Simulation summary

Q: What does DFT (r2SCAN) give for an Y_Hf center in HfZrC [Pmn21] (substitution level 1/8)?
A: The length of lattice vector a is 3.402 Å, the cell parameter along the b axis is 5.487 Å, the c-axis lattice parameter is 5.489 Å, the avg. dopant–NN distance (3 neighbors) is 2.424 Å and the lattice volume change on a per-atom basis is 1.766 %.

Q: What does DFT (PBEsol) give for a neutral La-on-Y antisite in LaYAl2O6 [R32] (40-atom cell, from the pure elements)?
A: The E_f is -0.05 eV.

Q: What does HSE06+D4 give for CaMg2AsN [C2/m]?
A: The calculated E_gap is 1.24 eV.

Q: What does DFT (r2SCAN) give for the (11-20) facet of Ga2AlSb3 [P3m1] (8.8 Å thick film)?
A: The calculated E_gap is 0.91 eV.

Q: What does DFT (r2SCAN) give for SnSeS [Imma]?
A: The isotropic shear modulus μ (Hill approximation) is 26.49 GPa, the Hill-averaged Young's modulus is 65.39 GPa, the formation energy referenced to the Fd-3m phases of SnS2 and SnSe2 is 4.227 meV atom⁻¹, the Poisson's ratio from the Hill-averaged bulk and shear moduli is 0.234, the longitudinal wave speed cL in a polycrystal is 3.909 km s⁻¹ and the isotropic aggregate VS is 2.303 km s⁻¹.

Task: estimate the MACE-MPA-0 (machine-learned potential) result for a neutral Zn vacancy (site 2 of 5) in MgZn5O6 [P3m1] (36-atom cell, from the pure elements).
Answer: E_f 4.44 eV

Task: estimate the DFT (PBE) result for NiSi [Pmmn].
Answer: density of states N(E) averaged over approximately EF ± 0.2 eV 0.290 states/eV per atom and mean Fermi velocity ⟨vF⟩ 5.680 10⁵ m/s

Q: What does WC give for ordered Mg0.25Zn0.75O [Pm]?
A: The effective mass of electrons is 0.21 m_0.

Q: What does DFT (PBE) give for RuCuAl4 [P21/m]?
A: The calculated E_gap is 0.00 eV.

Q: What does DFT (PBEsol) give for a neutral Al-on-Ru antisite (next to 8 Al, 3 Cu and 3 Ru) in RuCuAl2 [Cmmm] (32-atom cell)?
A: The mean radial shift ⟨Δr⟩ of the defect's first neighbours (negative if inward) is 0.056 Å and the maximum atomic displacement in the host lattice is 0.201 Å.

Q: What does DFT (PBEsol) give for Na4ZrSnSe6 [P1] (remark: doubtful)?
A: The harmonic mean of the directional hole effective masses is 1.193 m_0.

Q: What does SevenNet-0 (machine-learned potential) give for a N_i^{×} center in MgHf2N3I [P4/mmm] (relative to the pure elements, supercell of 28 atoms)?
A: The E_f is 1.38 eV.

Task: estimate the PW91 result for the (1 0 0) facet of tetragonal ZrO2 (7.2 Å thick film).
Answer: electron affinity χ 2.40 eV
In experiments on ZrO2 (phase not stated), the electron affinity is 2.4 eV.

Task: estimate the PBEsol+D3(BJ) result for Na4SiGeS6 [Cm] (remark: doubtful: it includes the strain energy of another functional's geometry).
Answer: heat of formation -1.04 eV per atom

Q: What does PBE+D3(BJ) give for a N_O center in α-quartz SiO2 [P3221] (with 16.7% nitrogen)?
A: The calculated largest eigenvalue gap in the neighborhood of the Fermi level is 4.072 eV and the calculated ε(lowest unoccupied) − ε(highest occupied) is 0.673 eV.
Experiment gives undoped SiO2 (quartz, P3121) a band gap of 9.0 eV (approximate).

Task: estimate the PBEsol+D3 result for a V_Sb^{×} center (site 5 of 5) in ordered Ga0.8Al0.2Sb [Cm] (relative to the pure elements, supercell of 30 atoms) (remark: doubtful: it includes the strain energy of another functional's geometry).
Answer: E_f 3.56 eV

Task: estimate the LAK result for the (0001) facet of 4H-Ge (hydrogen-terminated film, 6.7 Å thick).
Answer: electron affinity χ 3.72 eV

Task: estimate the vdW-DF-C09 result for TiSiC2 [P3m1].
Answer: calculated E_gap 1.09 eV

Q: What does DFT (PBEsol) give for VCr5Si2 [P-4m2]?
A: The volume is 11.3 Å^3/atom.

Q: What does PBE+D3(BJ) give for a two-dimensional (2D) nanosheet of ordered Ge0.5Si0.5CrTe3 [R3] (4-layer slab)?
A: The mean nearest-neighbour distance is 2.554 Å, the thickness between the outermost atoms is 23.37 Å and the average spacing between neighboring layers is 6.644 Å.

Q: What does BLYP give for TiNiGe [Pnma] (remark: doubtful: it includes the strain energy of another functional's geometry)?
A: The heat of formation is -0.48 eV per atom.

Q: What does DFT (PBEsol) give for a Pb_In center (site 1 of 2) in InSc2N3 [Amm2] (substitution level 1/4)?
A: The calculated largest eigenvalue gap in the neighborhood of the Fermi level is 0.352 eV and the calculated ε(lowest unoccupied) − ε(highest occupied) is 0.000 eV.

Q: What does PBE+D3(BJ) give for ordered Sb2Te0.75Se0.5S1.75 [Pm]?
A: The density ρ is 5.538 g/cc, the mean nearest-neighbour distance is 2.620 Å, the length of lattice vector a is 11.11 Å, the cell parameter along the b axis is 3.960 Å, the c-axis lattice parameter is 11.86 Å and the β (conventional cell) is 90.64 deg.

Task: estimate the vdW-DF2 result for Ru3RhCo2Al6 [Cmmm].
Answer: density of states N(E) averaged over approximately EF ± 0.4 eV 0.664 states/eV per atom